Calculated properties

We ran RPBE//rev-vdW-DF2 on splitting of RuCl2(CO)3* into RuCl2(CO)2* and CO* on the (0001) face of ruthenium with preadsorbed silicon at 11.8 × 10¹⁴ cm⁻² (lateral cell area: 1.02 nm²) (remark: the layer has a lower arrangement that the search missed; the barrier may be too high, as the path starts above the reactants' lowest state; the surface itself rearranges; the layer rearranges into a lower form than its reference) and found that its transition-state level on the energy profile, with the gas-phase reactant as zero is -0.81 eV and its ETS(covered) − ETS(clean), both relative to the gas phase is 1.70 eV. When the reaction MoH2(EtCp)2* → MoH2(cyclo[C(CH2CH2)CHCHCHCH])(EtCp)* + H* on Mo(110) precovered with 1.7 (EtCp) per nm² (lateral cell area: 1.75 nm²) is calculated with r2SCAN+rVV10//rev-vdW-DF2 (remark: the same calculation in rev-vdW-DF2 missed its lab check on clean surfaces' barriers), the transition-state level on the energy profile, with the gas-phase reactant as zero is -3.26 eV and the ETS(covered) − ETS(clean), both relative to the gas phase is 1.25 eV. We ran r2SCAN+rVV10//rev-vdW-DF2 on (CH3)3CNH2* → CH3C(CH2)(CH3)NH2* + H* on Ir(111) with 2.5 Me-amd per nm² (1.61 nm² cell, Me-amd: N,N'-dimethylacetamidinate) (remark: the same calculation in rev-vdW-DF2 missed its lab check on clean surfaces' barriers; any barrier to entering the layer is left out) and found that its transition-state level on the energy profile, with the gas-phase reactant as zero is -0.53 eV. We ran RPBE//rev-vdW-DF2 on the reaction Rh(EtCp)(cod)* → Rh(EtCp)* + cod* on Rh(211) precovered with 1.1 (EtCp) per nm² (1.78 nm² cell, cod: 1,5-cyclooctadiene) (remark: DFT didn't follow the whole path) and found that its transition-state level on the energy profile, with the gas-phase reactant as zero is 1.49 eV. When H2O(ads) → OH(ads) + H(ads) on Mo3Si(110) (Si termination, O precoverage 17.7 nm⁻²) (lateral cell area: 1.35 nm²) is calculated with rev-vdW-DF2 (remark: this method missed its lab check on clean surfaces' barriers; the layer has a lower arrangement that the search missed; the barrier may be far too high, as the path may not begin at the reactant's lowest pose; the surface itself rearranges; counts from the reactant's rearranged layer; the top may be too high, as its layer is in a higher form than the reactant's; may include a further rebuilding of the surface; only an estimate, as no saddle converged), the transition-state level on the energy profile, with the gas-phase reactant as zero is 0.86 eV and the ETS(covered) − ETS(clean), both relative to the gas phase is 0.55 eV. We ran RPBE//rev-vdW-DF2 on the reaction SiCl3N(CH3)2* → SiCl2N(CH3)2* + Cl* on Ni/Si-terminated NiSi(010) (axes b < a < c) and found that its transition-state level on the energy profile, with the gas-phase reactant as zero is 1.20 eV. We ran RPBE//rev-vdW-DF2 on SiHCl3(ads) → SiCl3(ads) + H(ads) on TaSi2(10-12) (Si termination, Si precoverage 11.8 nm⁻²) (lateral cell area: 1.53 nm²) and found that its transition-state level on the energy profile, with the gas-phase reactant as zero is 0.86 eV. When the reaction Al(CH3)2Cl* → Al(CH3)2* + Cl* on Al-terminated RuAl(100) precovered with 2.5 (EtCp) per nm² (1.61 nm² cell) is calculated with r2SCAN+rVV10//rev-vdW-DF2 (remark: the same calculation in rev-vdW-DF2 missed its lab check on clean surfaces' barriers; the saddle has no imaginary mode on a rigid slab; the layer rearranges into a higher form than its reference, and a lower one may exist; the search may have missed a lower arrangement of the layer; any barrier to entering the layer is left out), the transition-state level on the energy profile, with the gas-phase reactant as zero is -0.40 eV. We ran optB88-vdW//rev-vdW-DF2 on the reaction SiH3CH3* → CH3* + SiH3* on Si-terminated tetragonal MoSi2(112) precovered with 9.7 CO per nm² (1.24 nm² cell) (remark: the same calculation in rev-vdW-DF2 missed its lab check on clean surfaces' barriers; the layer has a lower arrangement that the search missed; the barrier may be too high, as the path starts above the reactants' lowest state; the surface itself rearranges; counts from the reactant's rearranged layer; the top may be too high, as its layer is in a higher form than the reactant's; may include a further rebuilding of the surface; only an estimate, as no saddle converged) and found that its transition-state level on the energy profile, with the gas-phase reactant as zero is 1.85 eV. When WO2Cl2* → WO2Cl* + Cl* on the Si-terminated tetragonal WSi2(112) surface with 4.0 N(CH3)2/nm² preadsorbed (lateral cell area: 1.24 nm²) is calculated with optB88-vdW//rev-vdW-DF2 (remark: the same calculation in rev-vdW-DF2 missed its lab check on clean surfaces' barriers; the saddle has no imaginary mode on a rigid slab; the surface itself rearranges; the layer rearranges into a higher form than its reference, and a lower one may exist; any barrier to entering the layer is left out), the transition-state level on the energy profile, with the gas-phase reactant as zero is -0.82 eV. We ran rev-vdW-DF2 on the reaction CO* → C* + O* on Si-terminated NiSi2(111) precovered with 7.8 CO per nm² (lateral cell area: 1.15 nm²) (remark: this method missed its lab check on clean surfaces' barriers; the layer has a lower arrangement that the search missed; the surface itself rearranges; the layer is metastable) and found that its transition-state level on the energy profile, with the gas-phase reactant as zero is 0.93 eV and its ETS(covered) − ETS(clean), both relative to the gas phase is -0.33 eV. When H elimination from adsorbed SiH3Cl to adsorbed SiH2Cl on Si-terminated RhSi(011) (MnP-type, lattice axes b < a < c) carrying 15.2 F/nm² (lateral cell area: 1.58 nm²) is calculated with r2SCAN+rVV10//rev-vdW-DF2 (remark: the same calculation in rev-vdW-DF2 missed its lab check on clean surfaces' barriers; the layer has a lower arrangement that the search missed; the surface itself rearranges; counts from the reactant's rearranged layer; the top may be too high, as its layer is in a higher form than the reactant's; may include a further rebuilding of the surface; the layer is metastable; a lower path, on which other bonds change too, may exist; only an estimate, as no saddle converged; a reactant or product has no intact minimum), the transition-state level on the energy profile, with the gas-phase reactant as zero is 1.37 eV. When the reaction CoCp(CO)2* → Co(cyclo[CCHCHCHCH])(CO)2* + H* on Co/Si-terminated CoSi(100) precovered with 20.5 Co per nm² (1.56 nm² cell) is calculated with RPBE//rev-vdW-DF2 (remark: may include the slab's own magnetism), the transition-state level on the energy profile, with the gas-phase reactant as zero is 0.22 eV. When the reaction CoH(PF3)4* → Co(PF3)4* + H* on Si-terminated CoSi2(111) precovered with 6.1 Co per nm² (1.49 nm² cell) is calculated with optB88-vdW//rev-vdW-DF2 (remark: the same calculation in rev-vdW-DF2 missed its lab check on clean surfaces' barriers; the barrier may be far too high, as the path may not begin at the reactant's lowest pose; the program warned about an electronic state; only an estimate, as no saddle converged), the transition-state level on the energy profile, with the gas-phase reactant as zero is -0.79 eV. We ran rev-vdW-DF2 on the reaction Si3H8* → SiH3SiH2SiH2* + H* on Si-terminated NbSi2(10-12) precovered with 16.3 F per nm² (1.53 nm² cell) (remark: this method missed its lab check on clean surfaces' barriers; the layer has a lower arrangement that the search missed; the barrier may be far too high, as the path may not begin at the reactant's lowest pose; the surface itself rearranges; counts from the reactant's rearranged layer; the top may be too high, as its layer is in a higher form than the reactant's; may include a further rebuilding of the surface) and found that its transition-state level on the energy profile, with the gas-phase reactant as zero is 1.72 eV. We ran optB88-vdW//rev-vdW-DF2 on AlCl3(ads) → AlCl2(ads) + Cl(ads) on Al3Ti(110) (Al termination, F precoverage 15.0 nm⁻²) (lateral cell area: 1.4 nm²) (remark: the same calculation in rev-vdW-DF2 missed its lab check on clean surfaces' barriers; the saddle has no imaginary mode on a rigid slab; the surface itself rearranges; counts from the reactant's rearranged layer; may include a further rebuilding of the surface; any barrier to entering the layer is left out) and found that its transition-state level on the energy profile, with the gas-phase reactant as zero is -0.74 eV. When the reaction Si2H6* → 2 SiH3* on Ni-terminated δ-Ni2Si(100) (axes b < a < c) precovered with 2.9 PF3 per nm² (lateral cell area: 1.05 nm²) is calculated with RPBE//rev-vdW-DF2 (remark: the barrier may be too high, as the path starts above the reactants' lowest state; the saddle has no imaginary mode on a rigid slab; the layer rearranges into a higher form than its reference, and a lower one may exist; the barrier may be too low, as DFT didn't follow the whole path; an earlier saddle may be higher), the transition-state level on the energy profile, with the gas-phase reactant as zero is -0.47 eV. We ran RPBE//rev-vdW-DF2 on the reaction TaH3Cp2* → TaH3(Cp)* + (Cp)* on N-terminated ε-TaN(10-11) (remark: it probably has a faster way to split) and found that its transition-state level on the energy profile, with the gas-phase reactant as zero is -0.91 eV. We ran optB88-vdW//rev-vdW-DF2 on the reaction Al(CH3)2Cl* → Al(CH3)2* + Cl* on Al/Ni-terminated NiAl(110) precovered with 3.0 (EtCp) per nm² (lateral cell area: 1.64 nm²) (remark: the same calculation in rev-vdW-DF2 missed its lab check on clean surfaces' barriers; getting through the layer probably has a higher barrier) and found that its transition-state level on the energy profile, with the gas-phase reactant as zero is 0.17 eV.